Computed values

Q: What does PET-MAD-S 1.6 (machine-learned potential) give for Cd2MgSeTe2 (Cm, monoclinic) (remark: without LO-TO splitting)?
A: The highest optical phonon frequency at Γ is 276 cm⁻¹.

Q: What does r2SCAN give for ZrNbSn (I4/mmm, tetragonal) ((110) biaxial strain, ε = +1%) (remark: without LO-TO splitting)?
A: The highest optical phonon frequency at Γ is 234 cm⁻¹.

Task: estimate the vdW-DF-cx result for NaAsTe2 (R-3m, rhombohedral) (remark: without LO-TO splitting).
Answer: highest optical phonon frequency at Γ 197 cm⁻¹

Task: estimate the HSE06+D3(BJ) result for SnZr2S3Se3 (P3m1, trigonal) (remark: without LO-TO splitting).
Answer: highest optical phonon frequency at Γ 351 cm⁻¹

Q: What does rVV10 give for Ti3S4Se2 (P3m1, trigonal) (in the Hf3S4Se2 lattice) (remark: without LO-TO splitting)?
A: The highest optical phonon frequency at Γ is 296 cm⁻¹.

Task: estimate the SOGGA result for RbCdSbBr3Cl3 (P1, triclinic) (remark: without LO-TO splitting).
Answer: highest optical phonon frequency at Γ 230 cm⁻¹

Task: estimate the r2SCAN result for MnSnNi10 (C2/m) (remark: without LO-TO splitting).
Answer: highest optical phonon frequency at Γ 296 cm⁻¹

Q: What does PBEsol give for Nb2PtAl3 (Cmmm, orthorhombic) (remark: without LO-TO splitting)?
A: The highest optical phonon frequency at Γ is 340 cm⁻¹.

Task: estimate the r2SCAN result for Cd2HgZn3Se6 (P3m1, trigonal) (remark: without LO-TO splitting).
Answer: highest optical phonon frequency at Γ 234 cm⁻¹

Q: What does PBEsol give for B4N2PAs (P3m1, trigonal) ([11-20], [0001] shear strain component = +0.75%) (remark: without LO-TO splitting)?
A: The highest optical phonon frequency at Γ is 988 cm⁻¹.

Task: estimate the PBEsol result for CaRu2Sb2 (I4/mmm, tetragonal) (remark: without LO-TO splitting).
Answer: highest optical phonon frequency at Γ 256 cm⁻¹

Task: estimate the PET-OMAD-S (machine-learned potential) result for ordered Sr0.5Ca0.5LiSn (P-3m1, trigonal) (remark: without LO-TO splitting).
Answer: highest optical phonon frequency at Γ 343 cm⁻¹